Si(111) with a full layer of H, one on each top Si atom, etch step (*Si)Si(OH)3 + HF(g) → *SiH + SiF(OH)3(g) (HF breaking the last Si-Si back bond; once the site has reacted with 2 H2O), in-plane supercell area: 1.15 nm2 | RPBE//r2SCAN+rVV10 (remark: r2SCAN+rVV10 missed its lab check on barriers) | activation barrier (from the adsorbed state) 1.77 eV | transition-state energy (relative to the separated reactants) 1.49 eV | reverse barrier (from the adsorbed products) 3.50 eV
amorphous SiO2 with 4.1 OH per nm², reaction O-H* + SiH3Cl → O-SiH3* + HCl, 1.45 nm² cell | HSE06-D3(BJ)//r2SCAN+rVV10 (remark: r2SCAN+rVV10 missed its lab check on barriers; one patch of a glass that a learned potential made; the adsorbed and transition states count from slightly different forms of the surface; the reference surface relaxed to a lower form; the slab has a lower form) | activation barrier (from the adsorbed state) 1.09 eV
amorphous HfO2 with 6.7 OH per nm², reaction Ru(dmbd)(CO)3 → Ru(dmbd)(CO)2* + CO (Ru(dmbd)(CO)3 = tricarbonyl(2,3-dimethylbutadiene)ruthenium), 1.19 nm² cell | ωB97M-V//r2SCAN+rVV10 (remark: r2SCAN+rVV10 missed its lab check on barriers; one patch of a glass that a learned potential made; other bonds change too; the saddle may be that of another motion) | activation barrier (from the adsorbed state) 2.09 eV | transition-state energy (relative to the separated reactants) 0.91 eV
H-covered Si(110) surface, apart from the reacting sites, reaction AsH3(g) → AsH2* + H* (dissociative adsorption; AsH2 goes to the Si atom and H to the Ge atom) at two bonded surface atoms (bare Si and bare Ge), 1.25 nm² simulation cell | RPBE//r2SCAN+rVV10 (remark: r2SCAN+rVV10 missed its lab check on barriers) | activation barrier (from the adsorbed state) 0.54 eV | transition-state energy (relative to the separated reactants) 0.41 eV | reverse barrier 1.72 eV
H-covered Ge(110) surface, apart from the reacting sites, reaction H2S(g) → SH* + H* (dissociative adsorption) at two bonded surface atoms (bare Ge and bare Ge), 1.36 nm² simulation cell | rev-vdW-DF2//r2SCAN+rVV10 (remark: r2SCAN+rVV10 missed its lab check on barriers) | activation barrier (from the adsorbed state) 0.51 eV | transition-state energy (relative to the separated reactants) -0.11 eV | reverse barrier 1.34 eV